Calculated properties

| formula | space group | method | remark | E_form [eV atom⁻¹] | experimental value |
|---|---|---|---|---|---|
| GdY5 | Amm2 | r2SCAN meta-GGA | doubtful: it includes the strain energy of another functional's geometry | -0.01 | - |
| rock-salt silicon carbide | Fm-3m, #225 | DFT (PBE) | - | 0.47 | SiC (phase not stated): formation enthalpy = -15 kcal/mol (298 K) |
| HfPtSi | Pnma, #62 | DFT (PBEsol) | - | -1.18 | - |
| indium nitride | - | MACE-MPA-0 (machine-learned potential) | - | 0.03 | formation enthalpy = -4.8 kcal/mol, or -0.104 eV/atom (298 K) |
| GeSiO4 | P-421m | vdW-DF-C09 | doubtful: it includes the strain energy of another functional's geometry | -2.28 | - |
| magnesium metasilicate | C2/m, #12 | DFT (PBE) | - | -2.78 | MgSiO3 (α1): formation enthalpy = -1548.9 kJ/mol (298 K) |
| ordered Ba₁.₅Sr₁.₅P₂O₈ | C2/m, #12 | SevenNet-0+D3(BJ) (machine-learned potential) | - | -3.03 | - |
| IrPtGeSi | Pmc2₁, #26 | PET-OMAD-S (machine-learned potential) | - | -0.59 | - |